Simulation summary

When an O atom (bonded to 3 In at 2.04 to 2.15 Å) in amorphous InGaZnO4 of low density (5.24 g/cm³) (defect-free, quenched sample 8) is calculated with r2SCAN meta-GGA (remark: such values missed their lab check; a learned potential made the glass), the ¹⁷O NMR quadrupolar coupling parameter C_Q is 5.19 MHz and the EFG asymmetry parameter η is 0.55.